DFT results

| Crystal | Symmetry | Case | Theory | Remark | Substitutional energy [eV] |
|---|---|---|---|---|---|
| TiMoC | R3m | S$_\text{C}$ (site 2 of 2), substitution level 1/8 | LDA | doubtful: it includes the strain energy of another functional's geometry | 0.29 |
| Pt$_5$SSe$_4$Te$_5$ | P3m1 | Br$_\text{Se}$ (site 4 of 4), substitution level 1/12 | r2SCAN | doubtful: it includes the strain energy of another functional's geometry | 0.19 |
| Sc2Ru12P7 | P-6 | Se substituting for P (7-fold site), 1 in 14 | SevenNet-l3i5 (machine-learned potential) | - | 1.42 |
| Ca$_2$MgPt$_4$Al$_3$ | P$\bar{4}$m2 | In$_\text{Mg}$, substitution level 1/4 | PET-OMAD-S (machine-learned potential) | - | 0.36 |
| NbS | P3m1 | Co$_\text{Nb}$, substitution level 1/18 | r²SCAN+rVV10 | - | 1.32 |
| A15 Mo$_3$Al | Pm$\bar{3}$n | Sn$_\text{Mo}$, substitution level 1/24 | PBEsol | - | 2.20 |
| TiTa$_2$WN$_4$ | P3m1 | Pb$_\text{Ta}$ (site 1 of 2), substitution level 1/8 | rMS-RPBEl | doubtful: it includes the strain energy of another functional's geometry | 6.75 |
| TiW$_2$ | Fd$\bar{3}$m | vanadium at the titanium position, substitution level 1/8 | r²SCAN-L | - | 1.04 |